solution-phase equilibrium C2H6O2 + [Zr(OH)2(H2O)6]²⁺ ⇌ [Zr(C2H5O2)(OH)(H2O)5]²⁺ + 2 H2O (solvent: water), ligand, in any protonation state: ethylene glycol by PBE0-D3(BJ)/SMD//B3LYP-D4 with 12 explicit outer waters (remark: not checked against measurements, and ωB97M-V/SMD's mean absolute error on binding constants is 2.5 log units) => base-10 logarithm of the equilibrium constant at 25 °C 4.6
gas-phase dissociative ionization e⁻ + MnCp(CO)(NCMe) → MnCp(CO) + MeCN⁺ + 2 e⁻, NCMe: acetonitrile by r2SCAN-D4//ωB97X-D3(BJ) (remark: not checked against measurements; a ground state's spin is unsure) => thermochemical threshold E_th(0 K) 12.69 eV
bare amorphous HfO2, surface Hf atom (bonded to 5 O, and to Cl of the adsorbate; 1.9 Å below the adsorbate-free surface's top heavy atom) beside reacted HfCl4 (split into Cl3Hf (on Hf and O) and Cl (on Hf)), coverage 0.84 per nm² by PBEsol ΔSCF on r2SCAN+rVV10 geometries (remark: its lab check passed, but had no case like this; one small patch, and a learned potential made the glass; its calibration, in a metal, may not carry over; other products may be lower; less sure for a transition metal in a compound) => Hf 4f7/2 BE (vs. E_vac of the adsorbate-free surface, one-point calibration to experiment) 21.27 eV
wurtzite Al0.67Sc0.33N with C on 2.08% of the anion sites and O on 2.08% of the anion sites, stress-free, one quasi-random Al32Sc16CN46O cell, lowest unconstrained path found for polarization reversal in 48 formula units by PBEsol (remark: not checked against measurements) => polarization reversal barrier 61.1 meV per formula unit
N-doped Pca2₁ ZrO2 with N substituting on 3.12% of the anion sublattice and compensating O vacancies on 1.56% of O sites, (111) orientation, +2% equibiaxial strain, Zr32O61N2 simulation cell, homogeneous P reversal via polar/spacer layer role exchange by LDA (remark: the same calculation in r2SCAN+rVV10 missed its lab check; real films switch at far lower fields) => E_c (intrinsic, max. path slope, forward) 8.4 MV/cm, backward intrinsic coercive field (maximum-slope estimate from the switching path) 4.7 MV/cm
thermal atomic layer deposition of iridium from [Ir(C2H4)2(acac)] and O3 on the Ir(100) surface, doses: 10 Pa for 2 s then 100 Pa for 10 s, with 5 s purges, acac: acetylacetonate by a mean-field microkinetic model on r2SCAN+rVV10//rev-vdW-DF2 (worse than guessing on published processes) (remark: this model missed its lab check; the precursor already loosens a ligand as it lands; the model has no sink for the precursor's carbon, so any that stays limits growth; self-limited growth) => net GPC (Ir, 100 °C) 1.6 atoms/nm², net GPC (Ir, 200 °C) 1.7 atoms/nm², net GPC (Ir, 300 °C) 1.6 atoms/nm², net GPC (Ir, 400 °C) 1.6 atoms/nm²
reaction MoCp(CO)2(NO)* → Mo(cyclo[CCHCHCHCH])(CO)2(NO)* + H* on Mo(110) precovered with 6.8 O per nm², lateral cell area: 1.75 nm² by harmonic transition-state theory on optB88-vdW//rev-vdW-DF2 (remark: the same calculation in rev-vdW-DF2 missed its lab check on clean surfaces' barriers; an adsorbed state may be short-lived; the barrier may be too high, as the path starts above the reactants' lowest state; may be too fast, as any rise to the separated fragments isn't counted) => decadic logarithm of the forward rate coefficient in s⁻¹ at 200 °C -4.3, decadic logarithm of the forward rate coefficient in s⁻¹ at 300 °C -1.2, decadic logarithm of the forward rate coefficient in s⁻¹ at 400 °C 1.1
Si-N bond scission by aqueous H3PO4 in Si(NH2)2(OH)-NHSiH3 (a model cluster for Si3N4), etchant at 1 mol/L, no additional explicit waters, associative path by ωB97M-V/C-PCM//B3LYP-D4 (remark: this method missed its lab check) => relative Gibbs energy of the pre-reactive complex (25 °C, separated reactants as zero) -16.5 kJ mol⁻¹, Gibbs free energy of the first transition state (Si-O bond formation and H transfer) relative to the separated reactants at 25 °C 5.4 kJ mol⁻¹, G(first intermediate, adduct) − G(separated reactants) at 25 °C -55.3 kJ mol⁻¹, Gibbs free energy of the second intermediate (adduct) relative to the separated reactants at 25 °C -42.2 kJ mol⁻¹, ΔG(separated reactants → H-transfer TS3) at 25 °C -24.1 kJ mol⁻¹, G(INT3, adduct) − G(separated reactants) at 25 °C -41.0 kJ mol⁻¹
SiH3OCH3 adsorbed on silicon-terminated ZrSi2(021) (lattice axes c < a < b) by rev-vdW-DF2 => adsorbate O–Si bond length 1.87 angstrom, longest silicon-hydrogen bond length in the adsorbate 1.65 angstrom
amorphous phase of Al3O3N, reaction Al-O + H2 → Al-H + H-O of one molecule with one Al-O bond, one representative bond, length 1.79 Å, reacting Al center with 2 O and 2 N neighbors, departing O with 3 Al at 119° and 139° relative to the bond by PBE0-D3(BJ) on r2SCAN+rVV10 geometries (remark: the same calculation in r2SCAN+rVV10 missed its lab check on reaction energies; a learned potential made the glass; other bonds change too; the search is unsure in glasses with a metal; the attacked bond doesn't fully break) => reaction energy ΔE referenced to the isolated molecule and the bare glass, negative if favorable 2.01 eV
transition state no. 3 in the aqueous OH⁻ reaction that cleaves the homonuclear Si-Si bond of SiH2(SiH3)-SiH3, a silicon cluster model, 4 further explicit waters, etchant at 1 mol/L, associative path; at this point: H transfer by B3LYP-D4/C-PCM => Si(central)–Si(leaving) bond length 4.021 angstrom, modulus of the imaginary frequency ω_i 1042 cm^-1
Ru on the Mo site at the (112)[1-10] symmetric tilt grain boundary in C11b MoSi2, substituted for the most compressed Mo atom, one solute atom per 0.82 nm² of grain boundary by r2SCAN (remark: not checked against measurements) => segregation energy E_seg (zero: solute substituting in bulk MoSi2, negative: bound) -0.33 eV
the gas-phase ligand exchange Ru(MeCp)2 + AlCl3 → Ru(MeCp)Cl + Al(MeCp)Cl2 by PBE0-D3(BJ)//ωB97X-D3(BJ) (remark: not checked against measurements) => molar reaction enthalpy Δ_rH at T = 298 K 232.7 kJ mol⁻¹
Al solute at the CSL-matched Cu(111)‖W(110) interface, lowest-energy site, 1 solute per 1.11 nm², 10:8 coincidence of surface cells, 5.3° rotation, W strained -0.3% and -2.3% by r2SCAN (remark: an idealized interface, with no sites tried inside the W) => solute-to-nearest-Cu distance for the Al solute 2.46 angstrom, solute-to-nearest-W distance for the Al solute 2.69 angstrom, Bader charge of the Al solute 1.72 e, volume of the Voronoi polyhedron around the Al solute 12.7 Å^3
cubic NiSi2 (Fm-3m), Cu randomly substituted for Si, concentration 18% on the silicon sublattice, 12.1 per 100 sites overall by r2SCAN on PBEsol geometries => approx. Ni share of PDOS(E_F) 58 %, approx. Si share of PDOS(E_F) 25 %, approx. Cu share of PDOS(E_F) 17 %
Al2O3/Al0.25Ga0.75N(0001), Al atom (bonded to 4 O at 1.77 to 1.88 Å; 2.0 Å from the defect's centre; 2.8 Å into the amorphous Al2O3 from the interface at the Ga face (0001) of Al0.25Ga0.75N) at an O vacancy (charge +1; spin moment 1 μB; 3.0 Å into the amorphous Al2O3 from the interface at the Ga face (0001) of Al0.25Ga0.75N) in a stack by PBEsol ΔSCF on HSE06 geometries (remark: atoms' shifts narrowly missed their lab check; one small model of the interface; the glass has partly ordered; the frozen core made Al's shifts 12% off in test molecules) => initial-state contribution to the Al 2p core-level shift relative to the same atom without the defect 0.52 eV, ΔE_B^final(Al 2p), screening term only, vs. the same atom without the defect -0.34 eV
SiH3SiHSiH3 adsorbed on Ru/Si-terminated CsCl-type RuSi(110) precovered with 14.4 Si per nm², 0.97 nm² cell by rev-vdW-DF2 (remark: this method missed its lab check on clean surfaces; the surface itself rearranges; a bond is so stretched that an adsorbate may be little more than its pieces; an adsorbed state may be short-lived; the clean surface was searched harder than the layer) => adsorption energy penalty vs. the clean surface (positive = weaker binding) 2.47 eV
hexagonal Ru (P63/mmc), Os in solid solution by r2SCAN (remark: this method missed its lab check on differences between solutes) => equilibrium activation energy for diffusion by the vacancy mechanism, relative to its most stable site 5.49 eV
anatase TiO2, Co substitutional on Ti (CoTi), N↑ − N↓ equivalent to 2 μB at q = +1 and 1 μB at q = 0 by HISS (remark: the same atoms are lower as another defect; a lower electronic state was found; the host also self-traps holes; such barriers missed their lab check, and real ones can be far lower) => classical hole-capture energy barrier from the crossing of the configuration-coordinate curves, initial charge 0 0.00 eV, E_b (Marcus), hole capture, q = 0 0.00 eV
zircon-type ZrSiO4, pair made of a P substitutional on Si and a Zr vacancy defect (PSi–VZr), in the q = -3 charge state by r2SCAN (remark: such values missed their lab check) => ΔE_B(O 1s) relative to the perfect crystal (initial state, mean of 2 atoms 4.6 Å from the defect centre) -0.54 eV
Si(111) terminated with 1 ML F (one per top Si atom) and carrying an extra 10.4 F/nm², removal of one surface atom as SiF2(g), A = 1.15 nm² per surface cell by r2SCAN+rVV10 (remark: not checked against measurements; a rebuilt layer, which a real surface needn't reach; an upper bound) => ΔE_rem (minimum over sites found, any ligands supplied by the surface) 1.96 eV
In2O3 (amorphous), O atom (bonded to 4 In; 3.65 Å from the defect) at an O vacancy (charge 0; the missing O was bonded to 4 In; nearest metals In at 1.7 Å, In at 2.2 Å, In at 2.3 Å, In at 2.6 Å and In at 3.8 Å) by r2SCAN (remark: not checked against measurements; a learned potential made the glass; it may ionize in a larger cell; includes a lasting rearrangement of the glass; with the core hole its sign may differ) => initial-state oxygen 1s core-electron binding energy minus its mean value in the film without defects 0.04 eV, O 1s binding energy shift without final-state effects, relative to the same atom in the absence of the defect -0.03 eV
the reaction PtCl2(CO)2* → PtCl2(CO)* + CO* on Si-terminated PtSi(011) (axes b < a < c) precovered with 5.7 Cl per nm², 1.58 nm² cell by rev-vdW-DF2 (remark: this method missed its lab check on clean surfaces' barriers; the saddle has no imaginary mode on a rigid slab; the surface itself rearranges; the layer rearranges into a higher form than its reference, and a lower one may exist; it binds differently on the clean surface; the clean surface's value is doubtful) => E_TS(covered) − E_TS(clean), both relative to the gas phase 2.39 eV
interstitial H near the interface of amorphous Al2O3 on SnO(001), 5.3 Å into SnO from interface 2, charge +1 configuration bonded to 1 O, charge -1 configuration bonded to 2 Sn by HISS (remark: one site in one model; a metastable level in HSE06; the same calculation in HSE06 missed its lab check) => E_t − E_v (0/-1), SnO 0.17 eV
amorphous InGaO_x (In/Ga = 1/5), In atom (bonded to 5 O; to 6 O without the defect; 2.55 Å from the defect) at an O vacancy holding two H (charge +2; as one H on metal and a hydroxyl; the missing O was bonded to 1 In and 2 Ga; nearest metals Ga at 1.8 Å, Ga at 1.9 Å, In at 2.5 Å, Ga at 3.2 Å and Ga at 3.6 Å) by r2SCAN (remark: such values missed their lab check, which had only other elements; a learned potential made the glass; the sign means little, as η is near 1) => C_Q(¹¹⁵In) 310 MHz, quadrupole asymmetry parameter η 0.92
4H-SiC, pair made of a Ge substitutional on Si and a C vacancy defect (GeSi–VC), hk configuration, Si(h) and C(k) sites, total magnetic moment 0 μ_B for q = +2 and 1 μ_B for q = +1 by HISS => mass-weighted lattice relaxation ΔQ between the +2 and +1 charge states 1.91 amu^½ Å, maximum atomic displacement between charge states +2 and +1 0.19 angstrom
clean Rh(111), band of the symmetric Ti-Cl stretch of Cl bonded to Rh and Ti (one mode per cell) at the reacting site before the step TiCl3* → TiCl2* + Cl* (earlier: TiCl4 dissociates at its bond to Cl), A_cell = 1.0 nm² by PBEsol => average length of the stretching bonds 2.299 angstrom
AuAl2 (Fm-3m), K migration by the vacancy mechanism, on Al's site, paired with a vacancy of Al by PBEsol on r2SCAN geometries (remark: the same calculation in r2SCAN missed its lab check; may not be converged with the cell's size) => extrinsic diffusion activation energy (fixed vacancy concentration) -0.19 eV
gas-phase silylation Rh(hfac)(CO)2 + SiHCl3 → Rh(SiCl3)(CO)2 + Hhfac, Hhfac: hexafluoroacetylacetone (enol), hfac: hexafluoroacetylacetonate by transition-state theory with Eckart tunneling on r2SCAN-D4//ωB97X-D3(BJ) (remark: not checked against measurements) => log10 of the high-pressure-limit rate constant (cm³ molecule⁻¹ s⁻¹) at 100 °C -26.5, log10 of the high-pressure-limit rate constant (cm³ molecule⁻¹ s⁻¹) at 200 °C -24.0, log10 of the high-pressure-limit rate constant (cm³ molecule⁻¹ s⁻¹) at 300 °C -22.4, log10 of the high-pressure-limit rate constant (cm³ molecule⁻¹ s⁻¹) at 400 °C -21.2
amorphous GaZnO_x (Ga/Zn = 5/1), O atom (neighbours Ga at 1.77 Å (which has 4 O), Ga at 1.79 Å (4 O)), quenched structure 2, no defects, broadening of 1 eV, energy axis shifted so the ZnO peak matches experiment by LAK with a full core hole on r2SCAN geometries (remark: not checked against measurements; a learned potential made the glass) => O K-edge XANES peak height (absolute cross section, peak 1 of 3) 0.93 Mb, cross section at the 2nd of 3 maxima in the O K-edge NEXAFS 0.81 Mb, σ_peak (O K-edge XAS, peak 3 of 3) 0.42 Mb
reaction WBr5* + B* → WBr4* + BBr* on the W(110) surface by r2SCAN+rVV10//rev-vdW-DF2 (remark: the same calculation in rev-vdW-DF2 missed its lab check; close to its periodic image, so may depend on the cell's size; the path's real top is probably higher; only an estimate, as no saddle converged; further bonds break past the saddle) => transition-state energy relative to the separately adsorbed reactants 0.53 eV
ZrO2 (polar orthorhombic, No. 29) doped with Y and V on 9.38% and 9.38% of the cation sites respectively, fully relaxed, one Zr26Y3V3O64 SQS, lowest unconstrained polarization switching pathway found for 32 f.u. by PBEsol (remark: not checked against measurements; the polar phase is strongly distorted; the path passes a structure below both polar states) => polarization reversal barrier 12.8 meV per formula unit